First-principles data

antiperovskite La3InO by optB86b-vdW -> V/N 26 Å^3/atom